At the optB88-vdW level, Fe3Si (Fm-3m) shows a formation energy from the elements of -0.3 eV atom⁻¹. Experiment gives it a formation enthalpy of -94.1 kJ/mol (298 K).